{"compound": "the gas-phase ion-pair formation e⁻ + CdF → Cd⁺ + F⁻ + e⁻", "method": "CCSD(T)//ωB97X-D3(BJ)", "remark": "not checked against measurements", "0 K thermochemical threshold energy [eV]": 8.06}
{"compound": "the gas-phase dissociative electron attachment e⁻ + BH2(iPr) → BH2 + iPr⁻", "method": "ωB97M-V//ωB97X-D3(BJ)", "remark": "not checked against measurements", "0 K thermochemical threshold energy [eV]": 4.51}
{"compound": "freestanding anatase-phase (I41/amd) TiO2 nanosheet with (112) faces and 6 cation layers", "system": "with 3 HF taken up on each face per 29 Å² cell", "method": "LDA on r2SCAN+rVV10 geometries", "remark": "not checked against measurements; some molecules are loosely bound and turn easily; sensitive to the arrangement of H", "unsigned vacuum potential jump ΔV_vac between opposite faces [eV]": 0.01}
{"compound": "magnesium monoxide", "system": "Ga incorporated on the Mg sublattice, charge +1, no free-carrier scattering, 1e20 defects/cm³", "method": "PBEsol (partly with r2SCAN force constants) + T-matrix and Boltzmann transport", "remark": "the same calculation in r2SCAN missed its lab check on dopants that give free carriers; the defect's scattering is probably a little low", "lattice thermal conductivity reduction at 300 K [%]": 19, "thermal resistivity increment ΔW (300 K) [m K/kW]": 4.2}
{"compound": "interstitial H atom in the vicinity of the a-HfO2/a-SiO2 interface", "system": "0.7 Å into the amorphous SiO2 from interface 2, bonded to 1 O at charge +1, bonded to 1 Hf at charge -1", "method": "HISS", "remark": "one site in one model; the H stays a proton, with its electrons on the stack's own atoms; its depth differs with its charge; the same calculation in HSE06 missed its lab check", "effective correlation energy U_eff at charge state 0 [eV]": -3.19}
{"compound": "first-order saddle point along the gas-phase silylation pathway from Al(CH3)2Cl + SiH2Cl2 to Al(SiHCl2)(CH3)2 + HCl", "system": "singlet path", "method": "ωB97X-D3(BJ)", "magnitude of the imaginary vibrational frequency [1/cm]": 369, "total Hirshfeld charge of the reactant 1 fragment [e]": 0.03}
{"compound": "oxidation of the Si-Ge bond in the SiGe cluster model SiF3-GeH3 by aqueous peracetic acid", "system": "3 further explicit waters, etchant at 1 mol/L, multistep oxidation", "method": "PBE0-D3(BJ)/SMD//B3LYP-D4", "remark": "this method missed its lab check", "complexation free energy at 25 °C (reactant complex minus separated reactants) [kJ mol⁻¹]": 31.4, "Gibbs energy of activation for TS1 measured from the separated reactants (Si-O formation and H transfer, 25 °C) [kJ mol⁻¹]": 35.6, "G_rel of the intermediate (adduct, 25 °C, separated reactants as reference) [kJ mol⁻¹]": 24.8, "Gibbs free energy of TS2 (Ge–O bond formation, Si–Ge and O–O bond cleavage, H transfer) relative to the separated reactants at 25 °C [kJ mol⁻¹]": 35.0, "product-complex free energy at 25 °C, referenced to the free reactants [kJ mol⁻¹]": -435.5}
{"compound": "rearranged configuration of a-Al2O3 with surface OH after HCl adsorption at 7.2 molecules/nm²", "system": "removal of one surface atom as AlCl3(g), 1.11 nm² cell", "method": "HSE06//r2SCAN+rVV10", "remark": "not checked against measurements; a rebuilt layer, which a real surface needn't reach; an upper bound; one patch of a glass that a learned potential made", "removal energy of the most easily removed site found, with surface species providing any ligands [eV]": 1.72}
{"compound": "CH3CCH(ads) → CH3CC(ads) + H(ads) on the Mo(110) surface", "method": "RPBE//rev-vdW-DF2", "remark": "not checked against measurements", "ΔE_rxn (species adsorbed separately) [eV]": -0.03}
{"compound": "aluminium", "space_group": "Fm-3m, cubic", "system": "Bi replacing Al at the peak of the γ-surface path for a 1/6[11-2] displacement on (111)", "method": "r²SCAN", "nearest-neighbor distance of Bi on the site nearest the fault plane [Å]": 2.934, "Bi nearest-neighbour distance far from the fault plane [Å]": 2.942, "relaxation volume Ω_rel in the bulk-like region distant from the fault [Å^3]": 18.9}
{"compound": "interstitial N at the (211) twin boundary in θ-CuAl2", "system": "one solute atom per 0.74 nm²", "method": "GGA-PBEsol", "remark": "not checked against measurements", "free-surface minus interface segregation energy per solute atom (Rice-Wang, negative = embrittling), with the most stable site on either fracture surface [eV]": 0.28}
{"compound": "elemental silicon", "system": "Y substitutional", "method": "HSE", "remark": "not checked against measurements", "most positive stable charge state [e]": 1, "lowest stable charge state [e]": -1}
{"compound": "a-InGaZnO (In:Ga:Zn = 3:1:2)", "system": "O atom (of a hydroxyl; neighbours Zn at 2.01 Å (which has 4 O), Ga at 2.04 Å (5 O), Zn at 2.23 Å (5 O); H at 0.987 Å; 0.99 Å from the defect) at interstitial H (charge +1; as a hydroxyl; nearest metals In at 2.5 Å, Zn at 2.5 Å, Zn at 2.5 Å, Ga at 2.7 Å and Ga at 3.0 Å)", "method": "HSE06 on r2SCAN geometries", "remark": "such values missed their lab check; a learned potential made the glass", "¹⁷O quadrupole coupling constant (C_Q) [MHz]": -4.99, "EFG asymmetry parameter η": 0.69}
{"compound": "amorphous ternary oxide containing indium and gallium in a mole ratio of 1 to 1", "system": "O atom (neighbours In at 2.04 Å (which has 6 O), In at 2.14 Å (5 O), In at 2.15 Å (7 O); 3.4 Å from the defect) at an O vacancy (charge 0; the missing O was bonded to 1 In and 2 Ga; nearest metals Ga at 1.4 Å, Ga at 1.6 Å, In at 2.6 Å, In at 3.8 Å and In at 3.9 Å), 1 eV broadening, energy scale calibrated to ZnO's measured peak", "method": "r2SCAN with a full core hole", "remark": "such values missed their lab check; a learned potential made the glass", "E_peak (O K-edge XAS, peak 5 of 5) [eV]": 546.7}
{"compound": "tantalum(III) nitride", "space_group": "P-6m2, hexagonal", "system": "freestanding [10-10]-oriented nanowire, 0.46 nm in diameter,, 8 atoms per repeat, as Ta4N4", "method": "r²SCAN", "remark": "not checked against measurements; partly reconstructed from the ideal cut", "energy ΔE above the bulk crystalline phase (T = 0 K) [eV/atom]": 1.681, "(E − E_bulk)/A at 0 K (A the nominal surface area) [J m⁻²]": 2.90}
{"compound": "amorphous HfO2 surface with an OH density of 6.7 nm⁻²", "system": "reaction O-H* + Hf(NEtMe)4 → O-Hf(NEtMe)3* + HNEtMe (Hf(NEtMe)4 = tetrakis(ethylmethylamido)hafnium) at a full inhibitor layer of acetylacetone (enol) (bound by Hacac + OH* → C5H7O2* + H2O; 3.3 per nm²), 1.19 nm² cell, gas at 10 Pa", "method": "transition-state theory on r2SCAN+rVV10", "remark": "not checked against measurements; a surface atom is drawn up, over an unknown barrier; an unconfirmed saddle; crowded by its periodic images; one patch of a glass that a learned potential made; with estimated vibrations", "common logarithm of the net per-site reaction rate in s⁻¹ at 150 °C, competition from other reactions ignored": -21.9, "common logarithm of the net per-site reaction rate in s⁻¹ at 250 °C, competition from other reactions ignored": -19.1, "common logarithm of the net per-site reaction rate in s⁻¹ at 350 °C, competition from other reactions ignored": -17.2}
{"compound": "TS1 for Si–N bond cleavage in Si(NH2)3-N(CH3)SiH3 (SiCN cluster model) by aqueous HF2⁻", "system": "3 further explicit waters, etchant at 1 mol/L, associative path; at this point: Si-F forms", "method": "B3LYP-D4/C-PCM", "Si–N_LG distance (LG: leaving group) [Å]": 1.751, "magnitude of the imaginary vibrational frequency [1/cm]": 135, "Si-F distance (forming bond) [Å]": 2.304, "∠(incoming group···central atom–leaving group) [degrees]": 176}
{"compound": "I⁻ production by DEA to gas-phase SbI3 with SbI2 as the neutral fragment", "method": "PBE0-D3(BJ)//ωB97X-D3(BJ)", "remark": "not checked against measurements", "0 K thermochemical threshold energy [eV]": -0.87}
{"compound": "MgCp2 adsorbed on dried amorphous SiO2, with strained, exposed Si and 1.4 free OH per nm²", "system": "coverage 0.69 per nm², intact", "method": "ωB97M-V//r2SCAN+rVV10", "remark": "the same calculation in r2SCAN+rVV10 missed its lab check; partly dissociated, with a bond stretched by over 18%; one small patch, and a learned potential made the glass; the surface is metastable, as it has a lower form; at best metastable, as a reacted form is lower in r2SCAN+rVV10", "adsorption energy (negative if bound) [eV]": -1.13}
{"compound": "N vacancy near the interface of Si3N4 on the polar faces of GaN", "system": "1.5 Å into the amorphous Si3N4 from interface 1, the Ga face, (0001), of GaN against Si3N4, at a site bonded to 1 Ga + 2 Si", "method": "TASK", "remark": "one site in one model; the defect moves or rebonds away from this site; the same calculation in HSE06 missed its lab check", "effective correlation energy U_eff at charge state 0 [eV]": -0.77}
{"compound": "zinc-blende carborundum", "system": "I incorporated on the C sublattice, charge +3, no free-carrier scattering, 1e20 defects/cm³", "method": "PBEsol (partly with r2SCAN force constants) + T-matrix and Boltzmann transport", "remark": "the same calculation in r2SCAN missed its lab check on dopants that give free carriers; from a small supercell, whose images affect the defect strongly", "mode-averaged phonon scattering rate at 2 THz due solely to defect-induced mass disorder [ns⁻¹]": 1.8, "mode-averaged phonon scattering rate at 3 THz due solely to defect-induced mass disorder [ns⁻¹]": 16, "mode-averaged phonon scattering rate at 4 THz due solely to defect-induced mass disorder [ns⁻¹]": 170, "mode-averaged phonon scattering rate at 6 THz due solely to defect-induced mass disorder [ns⁻¹]": 190, "mode-averaged phonon scattering rate at 8 THz due solely to defect-induced mass disorder [ns⁻¹]": 74, "mode-averaged phonon scattering rate at 12 THz due solely to defect-induced mass disorder [ns⁻¹]": 88}
{"compound": "gadolinium-doped wurtzite AlN (16.7% of cation sites)", "system": "(0001) film at -2% biaxial strain, one quasi-random Al40Gd8N48 cell, single domain", "method": "GGA-PBEsol", "remark": "the same calculation in r2SCAN+rVV10 missed its lab check", "d33,eff of a clamped film along the film normal [pm/V]": 4.05}
{"compound": "indium monophosphide", "space_group": "F-43m, cubic", "system": "Be_In at the (111) CTB, a rotation twin, charge -1", "method": "r2SCAN (VASP)", "remark": "not checked against measurements; uncertain by about 0.005 eV from the potential step across the fault", "dopant segregation energy at the site closest to the fault plane, taken from the side of the polar fault with the lower dopant energy, negative values meaning segregation is favored [eV]": 0.039, "dopant segregation energy at the most favorable site near the fault, taken from the side of the polar fault with the lower dopant energy, negative values meaning segregation is favored [eV]": 0.002}
{"compound": "the gas-phase dissociative electron attachment e⁻ + BMe2I → BMeI + CH3⁻", "method": "B2GP-PLYP-D3(BJ)//ωB97X-D3(BJ)", "remark": "not checked against measurements", "0 K thermochemical threshold energy [eV]": 4.40}
{"compound": "cyclo[C(CH)CHCHCHCH] on the Si termination of PtSi(011) (axis setting b < a < c)", "method": "RPBE//rev-vdW-DF2", "remark": "the same calculation in rev-vdW-DF2 missed its lab check", "energy of formation from CH4(g) and H2(g) [eV]": 7.80}
{"compound": "gas-phase dissociative electron attachment e⁻ + SnH3Ph → SnH2Ph + H⁻", "method": "B2GP-PLYP-D3(BJ)//ωB97X-D3(BJ)", "remark": "not checked against measurements", "0 K thermochemical threshold energy [eV]": 2.60}
{"compound": "non-crystalline HfF4", "system": "reaction HfI4* → Hf vacancy + HfI4(g) at a top Hf atom (originally bonded to 6 F), 1.39 nm² cell", "method": "r2SCAN+rVV10", "remark": "not checked against measurements; a state may be metastable; one site of one small amorphous model", "energy change on desorption of the etch product [eV]": 1.76}
{"compound": "otherwise Cl-terminated Si(001)-(2×1)", "system": "reaction C2H2(g) → C2H2* (addition to dangling bonds; one C atom bonds to each site) at the two atoms of one dimer (bare Ge and bare Ge), 2.36 nm² cell", "method": "HSE06-D3(BJ)//r2SCAN+rVV10", "remark": "r2SCAN+rVV10 missed its lab check on barriers", "activation energy from the adsorbed state [eV]": 0.27, "E_TS − E(separated reactants) [eV]": -0.53, "energy barrier of the reverse step [eV]": 1.81}
{"compound": "wurtzite Zn0.67Mg0.33O with S on 4.17% of the anion sites", "system": "stress-free, one quasi-random Zn32Mg16O46S2 cell, single domain", "method": "r2SCAN+rVV10", "remark": "this method missed its lab check", "piezoelectric coefficient d33 [pm/V]": 15.5, "piezoelectric coefficient d31 [pm/V]": -7.1, "piezoelectric coefficient d15 [pm/V]": -11.1, "effective d33,f of a film clamped by its substrate, along c [pm/V]": 7.65}
{"compound": "an isolated pair of neutral Ba and La atoms", "system": "lowest electronic state found, relative to the separate atoms", "method": "scalar-relativistic Hartree-Fock", "remark": "not checked against measurements", "interaction energy ΔE_int at 0.8 Å [eV]": 819.2, "interaction energy ΔE_int at 0.9 Å [eV]": 530.8, "interaction energy ΔE_int at 1 Å [eV]": 359.3, "interaction energy ΔE_int at 1.1 Å [eV]": 252.5, "interaction energy ΔE_int at 1.2 Å [eV]": 181.8, "interaction energy ΔE_int at 1.3 Å [eV]": 132.6}
{"compound": "pristine W(100)", "system": "one impact of a neutral 25 eV He atom, incident along the normal, on a line that passes 1.36 Å from W at the top and 1.23 Å from W 1.5 Å below the top, slab at 0 K, at the moment of the greatest force on the projectile", "method": "PBEsol on r2SCAN geometries", "remark": "not checked against measurements; one trajectory, not a mean", "PE vs. resting slab + distant projectile [eV]": 15.43}
{"compound": "amorphous In-Ga-Zn oxide (In:Ga:Zn = 4:2:3)", "system": "O atom (bonded to 2 In and 1 Zn at 1.90 to 2.10 Å), defect-free, quenched sample 6", "method": "r²SCAN", "remark": "such values missed their lab check; a learned potential made the glass", "¹⁷O quadrupole coupling constant (C_Q) [MHz]": 6.05, "EFG asymmetry parameter η": 0.37}